{"compound": "wurtzite ZnS", "system": "neutral S vacancy (VS), 36-atom host supercell, S-rich regime", "method": "PET-OMAD-S (machine-learned potential)", "energy of formation [eV]": 3.67}
{"compound": "In4PAs3", "space_group": "Pmm2", "system": "neutral In interstitial, 32-atom cell, from the pure elements", "method": "DFT-PBE", "remark": "doubtful: it includes the strain energy of another functional's geometry", "energy of formation [eV]": 3.52}
{"compound": "GaAl₃As₃Bi", "space_group": "R3m, No. 160", "system": "neutral Al vacancy (VAl) (next to 1 As and 3 Bi), pure-element reservoirs, 32-atom supercell", "method": "DFT-PBEsol", "energy of formation [eV]": 0.76}
{"compound": "spinel ZnGa2O4", "space_group": "Fd-3m", "system": "neutral Ga vacancy, 28-atom cell, from the pure elements", "method": "DFT (LDA)", "remark": "doubtful: it includes the strain energy of another functional's geometry", "energy of formation [eV]": 9.85}
{"compound": "ordered Ga₀.₅Al₁.₅O₃", "space_group": "R3, No. 146", "system": "neutral Al vacancy (VAl) (site 1 of 3), pure-element reservoirs, 40-atom supercell", "method": "SevenNet-l3i5 (machine-learned potential)", "energy of formation [eV]": 11.40}
{"compound": "GaAl₂NAs₂", "space_group": "Imm2, No. 44", "system": "neutral antisite Al on the Ga sublattice (AlGa), pure-element reservoirs, 30-atom supercell", "method": "SCAN", "remark": "doubtful: it includes the strain energy of another functional's geometry", "energy of formation [eV]": -1.06}
{"compound": "InGaAs2", "space_group": "P1", "system": "neutral As vacancy (site 3 of 6), 24-atom cell, from the pure elements", "method": "PET-OMat-S (machine-learned potential)", "energy of formation [eV]": 2.24}
{"compound": "ordered HfSe₁.₅Te₀.₅", "space_group": "P2₁/m, No. 11", "system": "neutral Se vacancy (VSe) (site 1 of 3), pure-element reservoirs, 24-atom supercell", "method": "r²SCAN+rVV10", "remark": "doubtful: it includes the strain energy of another functional's geometry", "energy of formation [eV]": 4.19}
{"compound": "rock-salt RbF", "space_group": "Fm3̄m, No. 225", "system": "neutral F vacancy (VF), 32-atom host supercell, Rb-rich regime", "method": "DFT-PBE", "energy of formation [eV]": 0.72}
{"compound": "CdZn₅S₆", "space_group": "P3m1, No. 156", "system": "neutral S vacancy (VS) (site 2 of 6), pure-element reservoirs, 48-atom supercell", "method": "DFT (LDA)", "remark": "doubtful: it includes the strain energy of another functional's geometry", "energy of formation [eV]": 4.18}
{"compound": "LaRu2Si2", "space_group": "I4/mmm", "system": "neutral Si vacancy, 25-atom cell, from the pure elements", "method": "rSCAN", "remark": "doubtful: it includes the strain energy of another functional's geometry", "energy of formation [eV]": 4.62}
{"compound": "ZrN", "space_group": "Cmcm, No. 63", "system": "neutral Zr vacancy (VZr), Zr-rich chemical potentials, 32 atoms per supercell, biaxial ε∥ = +2.25% in (101̄0)", "method": "PET-OMat-S (machine-learned potential)", "energy of formation [eV]": 4.12}